crystal & case & method & remark & result \\
\hline
(2×2) phase of fcc-site O on Ir(111) at 1/4 ML coverage & surface Ir atom (bonded to H and 9 Ir; 1.2 Å below the adsorbate-free surface's top heavy atom) beside intact adsorbed SiH2(NMe2)2, coverage 0.98 per nm² & r²SCAN+rVV10 & at best metastable, as a reacted form is lower & bond length Ir-H 1.67 Å; shortest bond length Ir-Ir 2.71 Å; longest bond length Ir-Ir 2.74 Å \\
abstraction reaction Al(CH3)2Cl + F → Al(CH2)(CH3)Cl + HF in the gas phase & - & CCSD(T)//ωB97X-D3(BJ) & the same calculation in ωB97M-V missed its lab check on activation energies; the saddle lies below the separated products & activation enthalpy at 298 K (from separated reactants, doublet path) -184.2 kJ/mol \\
Si(111), with one CH3 on each top Si atom & one impact of a neutral 25 eV Ar atom, incident along the normal, on a line that passes 1.03 Å from H 2.3 Å above the top and 1.30 Å from H 2.3 Å above the top, slab at 0 K & DFT-r2SCAN & not checked against measurements; a longer run might end differently; one trajectory, not a mean & lasting energy change (of the relaxed slab holding the Ar and whatever left it, at rest, over the untouched slab and the free projectile) 6.79 eV \\
AlSb(110) clean surface & neutral Ge atom on Al's site, 1.61 nm² cell & RPBE//r²SCAN+rVV10 & r2SCAN+rVV10 missed its lab check & segregation energy from the sixth atomic layer to the top atomic layer (negative if favourable) -0.57 eV; segregation energy from the sixth atomic layer to the third atomic layer (negative if favourable) -0.19 eV; segregation energy from the sixth atomic layer to the fourth atomic layer (negative if favourable) -0.03 eV \\
H2O2* dissociation to 2 OH* on Co(0001) & - & harmonic transition-state theory on optB88-vdW//rev-vdW-DF2 & the same calculation in rev-vdW-DF2 missed its lab check on barriers; only an estimate, as no saddle converged & log10 of the forward rate constant in s⁻¹ (200 °C) 13.0; log10 of the forward rate constant in s⁻¹ (300 °C) 13.1; log10 of the forward rate constant in s⁻¹ (400 °C) 13.1; log10 of the backward rate constant in s⁻¹ (300 °C, per site at unit coverages) -20.8; log10 of the reaction probability per collision from the gas (300 °C) 0.0 \\
cubic BAs & Br hopping between interstitial positions, path: the lowest for long-range travel, charge +1 & DFT-HSE06 & an unconfirmed saddle; not checked against measurements & lowest principal value of the saddle's elastic dipole less the ground state's orientation average (positive if it expands the crystal) -7.1 eV; middle principal value of the saddle's elastic dipole less the ground state's orientation average (positive if it expands the crystal) -6.3 eV; highest principal value of the saddle's elastic dipole less the ground state's orientation average (positive if it expands the crystal) 16.1 eV \\
isolated Cd atom on a suspended pristine 1T-PtS2 monolayer & - & rev-vdW-DF2 on r²SCAN+rVV10 geometries & the same calculation in r2SCAN+rVV10 missed its lab check; may not be converged & binding energy (at its deepest site, against the free atom, positive if bound) 0.11 eV \\
the aqueous oxidation of the Ge-Si bond of Ge(SiH3)2(OH)-SiH3 (a cluster model of SiGe) by H2O2 with HCl & 3 further explicit waters, etchant at 1 mol/L, its parts already together, an alternative to the lowest path found, multistep oxidation & ωB97M-V/SMD//B3LYP-D4 & this method missed its lab check; ωB97M-V's barriers for Ge and SiGe are far above those from measured etch rates & Gibbs energy barrier at 25 °C (largest rise from the reactants or any minimum reached first) 88.1 kJ/mol \\
diffusion of the pair of substitutional Zn and a vacancy on Al sites along the Σ3 (111)[1-10] symmetric tilt grain boundary in CsCl-type IrAl & - & DFT-r2SCAN & not checked against measurements & migration barrier (along [1-10]) 1.17 eV; migration barrier (along [11-2]) 1.17 eV; migration barrier in the easiest direction minus the bulk's -1.41 eV; migration barrier in the easiest direction minus the bulk's, plus the segregation energy 0.65 eV \\
HfO2 (amorphous, surface OH: 6.7 nm⁻²) & band of the antisymmetric Hf-O stretch of O bonded to two Hf (one mode per cell) at the reacting site after the step O-HfCl3* + H2O → O-HfCl2(OH)* + HCl (earlier: HfCl4 binds at O-H and loses Cl as HCl), 1.2 nm² cell & r²SCAN+rVV10 & such values missed their lab check in r2SCAN+rVV10; one small patch, and a learned potential made the glass; the product may have lower forms & harmonic wavenumber 796 cm-1; harmonic wavenumber with D in place of H 792 cm-1 \\
gas-phase reaction HfHF3 + H2 → HfH2F2 + HF & - & collision-limit rate theory on PBE0-D3(BJ)//ωB97X-D3(BJ) & the same calculation in ωB97M-V missed its lab check on rates; no saddle was found, and the real rate may be far lower & log10 of an upper bound on the rate constant in cm³ molecule⁻¹ s⁻¹ (100 °C, high-pressure limit) -38.0; log10 of an upper bound on the rate constant in cm³ molecule⁻¹ s⁻¹ (200 °C, high-pressure limit) -31.7; log10 of an upper bound on the rate constant in cm³ molecule⁻¹ s⁻¹ (300 °C, high-pressure limit) -27.5; log10 of an upper bound on the rate constant in cm³ molecule⁻¹ s⁻¹ (400 °C, high-pressure limit) -24.6 \\
In-Zn-O in the amorphous phase (In:Zn at. ratio 1:1) & O atom (bonded to 2 In and 2 Zn; 3.61 Å from the defect) at an O vacancy with one H 2.0 Å away (charge -1; as H on metal; the missing O was bonded to 1 In and 3 Zn; the metals nearest to the vacant site are In at 1.6 Å, Zn at 1.9 Å, Zn at 2.1 Å, Zn at 2.6 Å and Zn at 3.3 Å) & DFT-r2SCAN & such values missed their lab check; a learned potential made the glass; it may ionize in a larger cell; metals trap two of the electrons, and in HSE06 such forms are almost never as stable as charge +1 & quadrupole coupling C_Q of ¹⁷O 3.65 MHz; field-gradient asymmetry η 0.49 \\